Relaxed structures from a DFT study of an O vacancy near the interface of amorphous HfO2 on amorphous SiO2

They can include metastable forms and reference structures, such as a clean host or a free molecule. Learned potentials proposed many of the starting structures, and made any amorphous part.

A reaction's end (HHf40O149Si35, charge +1), relaxed in r2SCAN:
225
Lattice="11 0 0 0 11 0 0 0 24.3671" pbc="T T T"
Si 8.168 2.374 0.212
O 7.309 3.762 0.166
Hf 8.009 7.516 0.182
Hf 3.279 10.722 0.244
O 1.429 3.3 0.463
O 0.869 8.774 0.634
Hf 4.324 7.589 0.9
O 7.186 1.313 1.022
O 9.512 2.673 1.119
Hf 10.885 4.418 1.196
O 6.189 8.113 1.162
O 1.593 0.446 1.269
O 9.097 8.995 1.312
Hf 10.735 10.44 1.368
Hf 7.291 10.203 1.482
O 4.061 0.895 1.87
O 8.585 6.448 1.911
O 3.448 9.325 1.873
Hf 2.451 2.189 1.977
O 0.754 5.833 2.256
O 4.137 3.418 2.549
O 3.44 6.741 2.493
Hf 5.661 1.974 2.779
O 7.35 3.077 3.014
O 0.118 9.113 2.994
O 5.85 10.819 2.973
Hf 9.079 1.87 3.121
O 9.753 4.229 3.116
O 10.893 0.748 3.214
O 1.122 3.22 3.161
Hf 1.579 7.643 3.2
Hf 9.255 8.138 3.241
O 7.518 9.08 3.215
Hf 7.884 5.085 3.324
Hf 3.729 10.479 3.505
Hf 4.032 5.177 3.723
O 5.965 5.56 3.687
H 10.951 10.931 3.75
O 2.522 1.062 3.855
O 8.107 0.551 4.278
Hf 0.334 4.959 4.297
O 10.857 7.054 4.319
O 2.708 8.78 4.442
O 8.293 6.686 4.532
O 2.145 5.95 4.566
O 5.296 1.725 4.659
Hf 6.676 9.969 4.833
Hf 1.089 1.906 4.995
O 9.966 2.301 5.103
O 9.188 9.084 5.236
O 4.688 10.146 5.208
O 3.839 3.878 5.298
O 7.619 4.415 5.495
O 6.098 8.107 5.469
O 4.422 6.268 5.593
O 0.263 0.111 5.725
O 1.272 3.821 5.687
Hf 6.513 6.178 5.86
Hf 9.154 0.273 6.046
O 10.161 5.268 5.985
Hf 9.745 7.308 6.14
Hf 4.068 8.36 6.129
Hf 4.4 2.216 6.377
O 2.38 1.625 6.607
Hf 9.098 3.579 6.593
Hf 2.71 5.136 6.571
O 7.252 10.619 6.655
O 8.347 1.789 7.1
O 8.053 6.814 7.142
O 0.411 7.99 7.082
O 2.73 9.704 7.342
Hf 0.766 10.011 7.298
O 3.095 7 7.428
O 4.846 0.542 7.521
O 5.897 2.872 7.594
O 9.725 10.292 7.749
O 10.973 3.043 7.937
O 3.397 3.663 7.912
O 5.039 8.71 7.884
O 1.22 5.457 8.009
O 5.838 5.754 8.026
Hf 6.73 0.953 8.203
Hf 1.783 2.208 8.511
O 8.767 4.214 8.491
O 0.81 0.457 8.709
Hf 1.627 7.367 8.774
Hf 3.997 10.307 8.943
Hf 7.797 6.026 9.002
Hf 5.083 3.985 9.243
Hf 10.796 4.591 9.239
O 9.785 6.447 9.304
Hf 4.87 7.344 9.344
O 3.29 1.237 9.486
O 0.392 8.92 9.517
O 8.395 1.119 9.612
O 3.146 8.445 9.648
O 6.066 10.42 9.569
Hf 10.013 10.804 9.734
O 6.899 7.577 9.819
O 3.796 5.737 9.897
O 5.931 2.178 10.037
O 1.352 3.485 10.247
O 6.83 4.617 10.195
O 1.071 6.247 10.496
Hf 7.941 2.902 10.562
O 9.029 9.238 10.639
O 9.818 3.663 10.885
Hf 10.407 7.673 10.903
O 3.954 3.601 11
Hf 7.019 9.333 10.998
O 10.762 0.861 11.168
O 5.087 8.299 11.285
O 3.857 10.544 11.252
Hf 4.167 1.628 11.383
Hf 2.571 5.035 11.454
Hf 0.247 2.573 11.903
O 8.995 6.624 11.921
O 7.333 10.899 12.112
Si 4.159 9.278 12.212
O 2.342 1.846 12.328
O 7.813 2.444 12.424
O 0.358 7.961 12.569
O 5.405 1.533 12.893
O 1.026 4.329 12.937
Si 6.978 1.179 13.023
O 3.471 5.883 12.987
O 7.265 8.197 12.968
O 2.939 8.665 13.068
Si 8.409 7.059 13.343
O 5.227 9.733 13.383
Si 1.847 1.408 13.849
O 0.316 1.889 13.784
O 1.998 10.841 14.029
Si 0.07 7.64 14.12
Si 6.163 8.655 14.138
O 9.648 4.166 14.243
O 7.725 5.882 14.204
O 9.467 7.826 14.31
Si 0.244 4.575 14.393
Si 4.312 6.03 14.358
O 5.347 7.299 14.379
Si 2.331 9.338 14.431
O 7.456 0.892 14.535
O 5.068 4.609 14.589
O 0.439 6.156 14.596
O 2.803 2.163 14.886
O 0.986 8.645 14.977
Si 8.421 4.758 15.155
O 7.047 9.36 15.289
O 3.415 9.299 15.63
O 7.229 3.808 15.743
O 3.469 6.295 15.735
Si 7.635 10.845 15.729
O 0.722 3.893 15.772
Si 5.61 3.921 15.963
O 4.939 2.475 16.281
O 9.161 10.902 16.291
Si 3.394 2.011 16.384
O 9.178 5.413 16.426
O 0.277 1.452 16.833
O 3.101 0.524 16.922
O 6.718 0.303 16.965
Si 0.881 2.965 17.082
Si 3.347 9.952 17.112
O 5.096 4.858 17.203
Si 4.224 6.239 17.181
O 2.481 2.935 17.357
O 5.34 7.397 17.394
Si 9.996 0.662 17.463
O 4.72 9.853 17.891
Si 8.947 5.718 17.991
O 2.329 9.094 18.035
O 7.653 6.609 18.155
Si 6.162 10.429 18.183
O 9.14 1.809 18.264
O 3.133 6.516 18.346
O 0.135 3.513 18.418
Si 6.48 7.593 18.529
O 7.059 9.109 18.478
O 10.211 6.514 18.584
O 10.399 10.582 18.608
O 8.681 4.345 18.799
Si 9.689 3.121 19.056
Si 2.599 7.876 19.086
O 6.064 0.379 19.458
O 1.239 7.535 19.83
O 5.96 7.218 20.021
Si 10.686 7.198 19.959
Si 9.925 10.197 20.113
O 3.638 8.36 20.25
O 9.904 8.59 20.267
O 8.461 10.78 20.456
Si 7.076 0.569 20.675
O 9.758 2.889 20.677
O 7.285 2.151 20.836
Si 4.791 7.577 21.078
O 10.462 6.154 21.193
O 10.949 10.886 21.173
Si 8.459 2.889 21.648
O 4.126 6.234 21.691
O 6.338 0.02 21.987
O 7.945 4.364 22.053
O 5.446 8.522 22.247
Si 0.467 0.321 22.626
O 1.104 1.835 22.569
O 2.766 4.067 22.669
O 1.058 7.408 22.744
O 5.367 4.191 22.791
Si 10.652 6.531 22.76
Si 4.029 5.115 22.865
Si 6.114 9.805 22.987
O 1.733 10.242 22.973
O 8.652 2.063 23.058
Si 6.854 4.649 23.224
O 9.469 7.468 23.257
Si 2.15 2.762 23.402
O 6.885 6.177 23.642
Si 1.601 8.644 23.59
O 10.466 0.071 23.846
O 10.708 5.27 23.809
O 7.486 9.449 23.789
O 3.208 8.593 23.853
O 3.245 1.775 24.067
O 5.219 10.392 24.215
O 3.976 5.891 24.279

A reaction's end (HHf40O149Si35, charge +1), relaxed in r2SCAN:
225
Lattice="11 0 0 0 11 0 0 0 24.3671" pbc="T T T"
Si 7.866 2.275 0.06
O 7.07 3.676 0.06
Hf 8.058 7.415 0.149
Hf 3.287 10.777 0.23
H 9.976 1.929 0.415
O 0.649 8.813 0.507
O 1.138 3.285 0.572
O 7.009 1.185 0.897
O 9.355 2.581 0.857
Hf 4.333 7.655 0.903
Hf 10.652 4.751 1.153
O 6.263 8.001 1.221
O 1.676 0.204 1.341
O 9.053 8.85 1.407
O 8.77 5.904 1.514
Hf 7.236 10.081 1.513
Hf 10.758 10.45 1.488
O 3.998 0.906 1.881
O 3.434 9.279 1.912
Hf 2.209 2.076 2.058
O 0.737 5.896 2.258
O 4.127 3.39 2.538
O 3.476 6.732 2.489
O 0.031 1.263 2.749
Hf 5.618 1.974 2.734
O 7.4 3.006 2.85
O 0.216 9.137 3.026
O 5.832 10.81 2.968
Hf 9.171 1.826 3.138
O 9.834 4.096 3.105
Hf 7.925 4.98 3.229
Hf 1.662 7.648 3.262
O 7.516 9.095 3.308
O 1.423 3.364 3.415
Hf 9.336 8.29 3.416
Hf 3.72 10.463 3.515
O 6.004 5.481 3.639
Hf 4.034 5.111 3.683
O 2.498 0.996 3.91
O 8.188 0.533 4.333
Hf 0.399 4.945 4.324
O 8.362 6.658 4.345
O 10.918 7.073 4.375
O 2.753 8.767 4.507
O 5.359 1.736 4.648
O 2.19 5.957 4.577
Hf 6.666 10.051 4.872
Hf 1.145 1.952 5.06
O 10.024 2.289 5.133
O 4.688 10.175 5.234
O 3.882 3.883 5.317
O 9.281 9.073 5.315
O 7.685 4.39 5.402
O 6.155 8.14 5.471
O 4.484 6.28 5.57
O 0.305 0.131 5.72
Hf 6.556 6.189 5.736
O 1.292 3.871 5.822
O 10.191 5.262 5.996
Hf 9.219 0.284 6.083
Hf 9.852 7.267 6.208
Hf 4.129 8.363 6.156
Hf 4.467 2.226 6.382
O 2.445 1.642 6.637
Hf 9.113 3.58 6.586
Hf 2.77 5.147 6.595
O 7.304 10.627 6.695
O 8.398 1.795 7.13
O 8.078 6.771 7.059
O 0.482 8.007 7.116
Hf 0.832 10.044 7.285
O 2.787 9.716 7.361
O 4.902 0.565 7.541
O 3.171 7.011 7.459
O 5.956 2.893 7.601
O 9.796 10.297 7.777
O 3.451 3.68 7.934
O 5.097 8.746 7.901
O 0.006 3.038 7.977
O 1.269 5.487 8.024
O 5.862 5.765 8.038
Hf 6.784 0.969 8.235
Hf 1.833 2.236 8.536
O 8.803 4.238 8.469
O 0.882 0.465 8.715
Hf 1.687 7.39 8.809
Hf 7.81 6.035 8.959
Hf 4.045 10.333 8.961
Hf 10.83 4.616 9.226
O 9.814 6.486 9.235
Hf 5.127 4.006 9.255
Hf 4.916 7.36 9.338
O 3.343 1.269 9.504
O 8.446 1.133 9.646
O 0.439 8.931 9.557
O 6.118 10.445 9.593
O 3.198 8.475 9.666
O 6.95 7.602 9.798
Hf 10.083 10.815 9.752
O 3.82 5.769 9.916
O 5.975 2.2 10.055
O 6.883 4.634 10.195
O 1.391 3.521 10.261
O 1.087 6.256 10.497
Hf 7.974 2.91 10.597
O 9.072 9.268 10.658
O 9.842 3.706 10.885
Hf 10.412 7.669 10.884
O 4.001 3.631 11.016
Hf 7.062 9.346 11.011
O 10.826 0.902 11.167
O 5.133 8.314 11.282
O 3.913 10.572 11.252
Hf 4.201 1.657 11.405
Hf 2.607 5.06 11.465
Hf 0.272 2.625 11.902
O 8.961 6.634 11.867
Si 4.184 9.286 12.196
O 7.356 10.884 12.175
O 2.37 1.887 12.329
O 7.856 2.431 12.457
O 0.35 7.887 12.565
O 5.439 1.548 12.917
O 1.056 4.358 12.962
O 3.507 5.91 12.999
O 7.258 8.196 12.984
O 2.912 8.684 12.98
Si 7.006 1.177 13.07
Si 8.388 7.031 13.306
O 5.216 9.722 13.403
Si 1.851 1.43 13.835
O 0.33 1.941 13.785
O 1.946 10.854 13.955
O 7.708 5.827 14.132
Si 0.053 7.603 14.119
Si 6.17 8.664 14.164
O 9.67 4.16 14.251
O 9.447 7.768 14.293
Si 2.28 9.348 14.336
Si 0.265 4.568 14.422
Si 4.332 6.035 14.381
O 5.37 7.302 14.441
O 7.451 0.908 14.601
O 5.075 4.603 14.601
O 0.453 6.149 14.651
O 2.817 2.15 14.886
O 0.948 8.665 14.925
Si 8.417 4.75 15.128
O 7.055 9.383 15.312
O 3.377 9.306 15.511
O 7.237 3.805 15.747
O 3.462 6.274 15.746
O 0.728 3.89 15.812
Si 7.693 10.842 15.772
Si 5.616 3.898 15.965
O 4.969 2.434 16.265
O 9.25 10.879 16.261
Si 3.415 1.994 16.379
O 9.149 5.462 16.383
O 3.098 0.512 16.908
O 0.333 1.439 16.852
Si 3.371 9.937 16.994
O 6.906 0.277 17.11
Si 0.92 2.954 17.112
O 5.063 4.804 17.214
Si 4.176 6.176 17.208
O 2.524 2.932 17.36
Si 10.021 0.68 17.454
O 5.272 7.333 17.488
O 4.822 9.813 17.588
Si 8.942 5.756 17.949
O 2.393 9.081 17.948
O 9.135 1.864 18.156
O 7.595 6.547 18.166
Si 6.169 10.352 18.187
O 3.051 6.459 18.345
O 0.181 3.478 18.467
O 10.179 6.63 18.489
Si 6.428 7.508 18.602
O 7.005 9.021 18.577
O 10.378 10.678 18.687
O 8.746 4.388 18.775
Si 9.691 3.122 19.021
Si 2.596 7.88 19.024
O 5.859 0.208 19.506
O 1.204 7.66 19.751
Si 10.659 7.291 19.873
O 5.926 7.1 20.095
O 3.665 8.374 20.16
Si 9.825 10.26 20.156
O 9.852 8.65 20.25
O 8.322 10.789 20.413
O 9.616 2.822 20.631
Si 6.909 0.518 20.672
O 7.088 2.116 20.717
O 10.458 6.215 21.081
Si 4.724 7.559 21.078
O 10.734 10.942 21.325
Si 8.272 2.838 21.534
O 3.929 6.292 21.695
O 7.796 4.312 21.975
O 6.26 0.004 22.057
O 5.382 8.497 22.255
O 0.988 1.972 22.553
Si 10.656 6.647 22.63
O 1.016 7.583 22.589
Si 0.374 0.46 22.699
O 5.208 4.255 22.701
O 2.596 4.168 22.818
O 8.406 1.966 22.93
Si 3.885 5.186 22.884
Si 6.105 9.736 23.019
O 1.645 10.379 22.99
Si 6.71 4.646 23.137
O 9.415 7.514 23.132
Si 1.949 2.865 23.522
Si 1.513 8.758 23.549
O 6.846 6.161 23.578
O 10.794 5.414 23.684
O 7.491 9.371 23.783
O 3.107 8.682 23.879
O 10.462 0.397 24.032
O 3.038 1.836 24.156
O 3.948 5.981 24.281
O 5.233 10.214 24.322

A reaction's end (HHf40O149Si35, charge +1), relaxed in r2SCAN:
225
Lattice="11 0 0 0 11 0 0 0 24.3671" pbc="T T T"
O 7.217 3.682 0.14
Si 8.16 2.352 0.2
Hf 8.094 7.487 0.178
Hf 3.389 10.744 0.214
O 1.493 3.226 0.463
O 1.01 8.735 0.82
Hf 4.361 7.571 0.898
O 7.244 1.223 0.991
O 9.486 2.719 1.103
Hf 10.963 4.36 1.234
O 6.24 8.14 1.165
O 1.754 0.371 1.313
O 9.048 9.065 1.348
Hf 7.152 10.083 1.435
Hf 10.885 10.531 1.567
O 4.134 0.941 1.827
O 3.615 9.338 1.847
O 8.609 6.463 1.935
H 9.073 0.291 2.004
Hf 2.501 2.204 2.022
O 0.723 5.883 2.236
O 4.189 3.422 2.541
O 3.436 6.741 2.462
Hf 5.721 1.98 2.784
O 10.991 1.077 3.039
O 7.381 3.107 2.97
O 5.859 10.821 2.971
O 1.263 3.399 3.129
O 9.784 4.206 3.135
Hf 1.542 7.663 3.138
O 0.076 9.142 3.059
Hf 9.19 1.94 3.154
O 7.484 9.081 3.217
Hf 7.891 5.09 3.336
Hf 9.234 8.157 3.258
Hf 3.741 10.483 3.483
Hf 4.028 5.183 3.713
O 5.971 5.575 3.658
O 2.585 1.113 3.854
O 8.151 0.572 4.25
Hf 0.353 4.997 4.312
O 10.852 7.074 4.321
O 2.716 8.801 4.375
O 8.288 6.7 4.545
O 2.153 5.98 4.558
O 5.346 1.739 4.661
Hf 6.679 9.989 4.837
Hf 1.069 1.891 4.931
O 9.963 2.345 5.105
O 9.146 9.091 5.243
O 4.686 10.162 5.194
O 3.84 3.883 5.281
O 7.625 4.427 5.481
O 6.093 8.123 5.46
O 4.431 6.27 5.579
O 0.257 0.141 5.699
O 1.266 3.816 5.677
Hf 6.516 6.196 5.857
Hf 9.165 0.28 6.019
O 10.163 5.289 6
Hf 9.741 7.324 6.15
Hf 4.059 8.368 6.106
Hf 4.395 2.217 6.357
O 2.372 1.623 6.581
Hf 9.1 3.598 6.608
Hf 2.708 5.138 6.559
O 7.259 10.637 6.649
O 8.356 1.798 7.083
O 8.048 6.823 7.149
O 0.413 8.014 7.073
O 2.739 9.711 7.314
Hf 0.778 10.04 7.258
O 3.087 7.01 7.403
O 4.851 0.55 7.506
O 5.893 2.879 7.581
O 9.741 10.295 7.728
O 10.968 3.056 7.938
O 3.396 3.665 7.896
O 5.037 8.712 7.862
O 1.222 5.466 7.998
O 5.838 5.76 8.023
Hf 6.737 0.969 8.19
Hf 1.785 2.215 8.481
O 8.762 4.219 8.501
O 0.82 0.459 8.689
Hf 1.624 7.38 8.758
Hf 4 10.319 8.925
Hf 7.795 6.032 9.009
Hf 5.085 3.991 9.231
Hf 10.804 4.602 9.24
O 9.784 6.455 9.298
Hf 4.867 7.355 9.331
O 3.291 1.248 9.473
O 0.391 8.925 9.522
O 8.399 1.122 9.6
O 3.145 8.457 9.628
O 6.066 10.426 9.554
Hf 10.023 10.798 9.714
O 6.895 7.586 9.813
O 3.794 5.746 9.884
O 5.935 2.183 10.027
O 1.359 3.494 10.237
O 6.828 4.619 10.194
O 1.07 6.25 10.481
Hf 7.947 2.903 10.557
O 9.028 9.242 10.629
O 9.823 3.666 10.881
Hf 10.408 7.677 10.899
O 3.96 3.609 10.99
Hf 7.019 9.344 10.987
O 10.769 0.864 11.145
O 3.863 10.555 11.242
O 5.085 8.308 11.275
Hf 4.178 1.636 11.372
Hf 2.572 5.04 11.44
Hf 0.257 2.572 11.887
O 8.99 6.629 11.917
O 7.334 10.902 12.108
Si 4.163 9.289 12.203
O 2.351 1.853 12.319
O 7.822 2.444 12.42
O 0.37 7.942 12.563
O 5.413 1.539 12.89
O 1.017 4.333 12.932
Si 6.987 1.18 13.025
O 3.469 5.888 12.977
O 7.266 8.206 12.964
O 2.94 8.676 13.055
Si 8.411 7.069 13.34
O 5.228 9.741 13.377
Si 1.853 1.418 13.839
O 0.319 1.887 13.769
O 2.01 10.853 14.03
Si 0.078 7.636 14.115
Si 6.163 8.661 14.132
O 9.637 4.177 14.247
O 7.726 5.902 14.216
Si 4.308 6.04 14.348
O 9.475 7.835 14.3
Si 0.237 4.574 14.389
O 5.343 7.307 14.37
Si 2.336 9.346 14.42
O 7.477 0.885 14.536
O 5.065 4.62 14.588
O 0.439 6.154 14.605
O 2.8 2.186 14.877
O 0.992 8.65 14.965
Si 8.42 4.776 15.166
O 7.045 9.36 15.29
O 3.42 9.303 15.621
O 3.459 6.309 15.722
Si 7.637 10.841 15.737
O 7.224 3.832 15.756
O 0.705 3.876 15.766
Si 5.603 3.94 15.966
O 4.931 2.494 16.284
O 9.153 10.88 16.338
Si 3.385 2.029 16.376
O 9.185 5.422 16.44
O 3.092 0.537 16.897
O 0.264 1.44 16.861
O 6.703 0.306 16.959
Si 0.864 2.96 17.083
Si 3.338 9.968 17.097
O 5.079 4.877 17.203
Si 4.206 6.257 17.171
O 2.464 2.938 17.356
O 5.324 7.414 17.389
Si 9.987 0.652 17.505
O 4.7 9.875 17.895
Si 8.939 5.726 18.003
O 2.309 9.117 18.015
O 7.651 6.631 18.14
Si 6.145 10.445 18.184
O 9.119 1.809 18.277
O 3.107 6.54 18.329
O 0.111 3.522 18.41
Si 6.466 7.599 18.524
O 7.032 9.121 18.496
O 10.2 6.503 18.632
O 10.401 10.603 18.683
O 8.656 4.35 18.803
Si 9.67 3.128 19.055
Si 2.585 7.904 19.068
O 6.052 0.407 19.453
O 1.231 7.585 19.836
O 5.944 7.197 20.009
Si 10.691 7.201 19.993
O 3.64 8.385 20.219
Si 9.901 10.185 20.174
O 9.874 8.573 20.304
O 8.43 10.772 20.472
Si 7.056 0.581 20.679
O 9.751 2.9 20.674
O 7.275 2.158 20.86
Si 4.766 7.574 21.051
O 10.55 6.15 21.235
O 10.876 10.832 21.303
Si 8.464 2.891 21.659
O 4.067 6.247 21.662
O 6.308 0.01 21.983
O 7.956 4.366 22.079
O 5.435 8.507 22.226
O 1.075 1.8 22.595
Si 0.434 0.291 22.736
O 2.754 4.049 22.654
O 5.358 4.233 22.73
Si 4.001 5.122 22.833
Si 10.753 6.474 22.81
O 1.131 7.38 22.869
Si 6.167 9.758 22.951
O 8.678 2.05 23.052
O 1.704 10.209 23.069
Si 6.837 4.637 23.228
O 9.572 7.415 23.314
Si 2.173 2.716 23.371
O 6.907 6.153 23.711
Si 1.647 8.629 23.714
O 7.547 9.361 23.7
O 10.789 5.195 23.828
O 3.306 1.708 23.924
O 3.272 8.612 23.865
O 10.498 0.087 24.016
O 3.968 5.894 24.249
O 5.365 10.336 24.268

A reaction's end (HHf40O149Si35, charge +1), relaxed in r2SCAN:
225
Lattice="11 0 0 0 11 0 0 0 24.3671" pbc="T T T"
O 7.267 3.784 0.051
Si 8.204 2.453 0.153
Hf 7.806 7.356 0.232
Hf 3.341 10.774 0.214
H 9.75 8.686 0.418
O 1.483 3.319 0.477
O 0.908 8.861 0.7
Hf 4.2 7.557 0.897
O 7.261 1.358 0.964
O 9.505 2.806 1.078
O 6.073 7.886 1.153
O 9.251 8.986 1.222
O 1.716 0.492 1.274
Hf 10.953 4.441 1.254
Hf 7.427 10.321 1.438
Hf 10.897 10.616 1.585
O 4.133 0.95 1.84
O 8.547 6.429 1.92
O 3.491 9.362 1.875
Hf 2.509 2.254 2.008
O 0.682 5.963 2.294
O 4.207 3.456 2.534
O 3.384 6.728 2.517
Hf 5.711 2.002 2.773
O 5.952 10.839 2.915
O 7.377 3.11 2.978
O 0.123 9.142 3.047
O 10.994 1.125 3.054
Hf 9.16 1.886 3.092
O 1.293 3.442 3.146
O 7.618 9.075 3.051
O 9.803 4.231 3.158
Hf 1.594 7.687 3.269
Hf 9.325 8.106 3.272
Hf 7.9 5.062 3.37
Hf 3.808 10.523 3.483
Hf 4.038 5.18 3.744
O 5.981 5.554 3.72
O 2.581 1.105 3.838
O 8.166 0.539 4.232
Hf 0.351 5.013 4.344
O 10.894 7.113 4.415
O 8.354 6.683 4.543
O 2.751 8.841 4.458
O 5.278 1.721 4.627
O 2.159 5.993 4.62
Hf 6.784 9.912 4.769
Hf 1.059 1.897 4.906
O 9.954 2.314 5.123
O 9.101 9.071 5.208
O 4.797 10.125 5.153
O 3.838 3.884 5.299
O 6.149 8.076 5.426
O 7.649 4.417 5.5
O 4.44 6.272 5.612
O 0.263 0.121 5.656
O 1.258 3.814 5.692
Hf 6.518 6.159 5.884
Hf 9.174 0.306 6.011
O 10.168 5.305 6.043
Hf 4.111 8.373 6.115
Hf 9.731 7.33 6.197
Hf 4.38 2.198 6.357
O 2.362 1.607 6.576
Hf 9.133 3.581 6.617
Hf 2.711 5.142 6.586
O 7.264 10.632 6.598
O 8.353 1.794 7.096
O 0.422 8.028 7.089
O 8.035 6.816 7.17
Hf 0.812 10.054 7.217
O 2.768 9.709 7.313
O 3.102 7.013 7.427
O 4.849 0.525 7.493
O 5.884 2.854 7.575
O 9.76 10.276 7.694
O 10.97 3.052 7.944
O 3.392 3.646 7.905
O 5.067 8.697 7.871
O 1.226 5.468 8.012
O 5.84 5.73 8.033
Hf 6.736 0.939 8.168
Hf 1.788 2.207 8.48
O 8.766 4.202 8.511
O 0.824 0.447 8.666
Hf 1.623 7.386 8.766
Hf 4.006 10.31 8.932
Hf 7.792 6.007 9.028
Hf 5.088 3.965 9.236
Hf 10.803 4.596 9.251
O 9.783 6.447 9.294
Hf 4.861 7.338 9.337
O 3.291 1.231 9.472
O 0.388 8.921 9.547
O 8.395 1.085 9.59
O 3.148 8.457 9.633
O 6.069 10.413 9.553
Hf 10.034 10.766 9.691
O 6.885 7.559 9.829
O 3.795 5.729 9.892
O 5.935 2.159 10.024
O 1.361 3.483 10.237
O 6.829 4.587 10.203
Hf 7.951 2.866 10.55
O 1.068 6.247 10.491
O 9.018 9.227 10.617
O 9.823 3.649 10.882
Hf 10.402 7.667 10.904
O 3.96 3.59 10.992
Hf 7.016 9.329 10.988
O 10.771 0.851 11.115
O 5.079 8.296 11.28
O 3.863 10.542 11.251
Hf 4.181 1.62 11.376
Hf 2.571 5.024 11.444
Hf 0.257 2.55 11.88
O 8.979 6.617 11.918
O 7.321 10.872 12.13
Si 4.153 9.272 12.21
O 2.35 1.836 12.316
O 7.833 2.408 12.416
O 0.346 7.962 12.569
O 5.414 1.531 12.893
O 1.012 4.32 12.917
Si 6.984 1.161 13.036
O 3.47 5.86 12.988
O 7.25 8.189 12.971
O 2.926 8.65 13.053
Si 8.395 7.052 13.342
O 5.207 9.722 13.393
Si 1.85 1.393 13.833
O 0.318 1.869 13.761
O 1.995 10.825 14.012
Si 0.055 7.634 14.116
Si 6.149 8.645 14.143
O 7.72 5.877 14.214
O 9.64 4.16 14.256
O 9.453 7.821 14.307
Si 0.238 4.568 14.373
Si 4.308 6.012 14.36
O 5.335 7.287 14.385
Si 2.317 9.322 14.415
O 7.456 0.876 14.555
O 5.072 4.596 14.596
O 0.43 6.149 14.581
O 2.809 2.139 14.874
O 0.97 8.64 14.973
Si 8.423 4.763 15.172
O 7.028 9.351 15.3
O 3.393 9.275 15.62
O 0.742 3.881 15.74
O 3.456 6.27 15.735
Si 7.636 10.825 15.749
O 7.233 3.815 15.768
Si 5.609 3.906 15.97
O 4.947 2.451 16.273
O 9.17 10.853 16.308
Si 3.399 1.987 16.372
O 9.191 5.428 16.436
O 0.285 1.438 16.795
O 3.092 0.503 16.915
O 6.739 0.287 17.004
Si 0.89 2.951 17.047
Si 3.326 9.928 17.1
O 5.072 4.828 17.213
Si 4.203 6.21 17.184
O 2.486 2.918 17.339
O 5.322 7.364 17.398
Si 10.021 0.642 17.451
O 4.712 9.823 17.853
Si 8.942 5.708 18.005
O 2.308 9.073 18.031
O 9.143 1.793 18.215
O 7.636 6.58 18.16
Si 6.143 10.396 18.192
O 3.112 6.497 18.348
O 0.133 3.507 18.373
Si 6.461 7.561 18.532
O 7.038 9.075 18.482
O 10.478 10.621 18.637
O 10.185 6.491 18.658
O 8.668 4.315 18.775
Si 9.692 3.101 19.006
Si 2.582 7.858 19.087
O 5.997 0.303 19.5
O 1.24 7.494 19.862
O 5.944 7.19 20.026
Si 10.677 7.202 20.015
Si 9.945 10.222 20.121
O 3.636 8.371 20.227
O 9.932 8.618 20.279
O 8.45 10.764 20.342
O 9.772 2.861 20.622
Si 7.077 0.527 20.653
O 7.288 2.108 20.797
Si 4.773 7.583 21.068
O 10.399 6.228 21.296
O 10.851 10.913 21.281
Si 8.47 2.864 21.581
O 4.072 6.26 21.68
O 7.905 4.334 21.929
O 6.467 10.977 22.028
O 5.444 8.527 22.233
O 1.026 1.873 22.619
O 2.705 4.075 22.619
Si 0.403 0.358 22.723
O 5.302 4.181 22.7
Si 3.968 5.113 22.822
O 1.016 7.493 22.803
Si 10.634 6.587 22.862
O 8.702 2.095 23.013
Si 6.138 9.77 23.004
O 1.705 10.305 23
Si 6.804 4.613 23.08
Si 2.136 2.771 23.39
O 6.857 6.165 23.431
O 9.471 7.504 23.472
Si 1.589 8.728 23.631
O 3.204 8.65 23.828
O 10.743 5.299 23.865
O 7.468 9.348 23.868
O 10.47 0.103 23.998
O 3.275 1.781 23.968
O 5.27 10.408 24.214
O 3.913 5.86 24.251
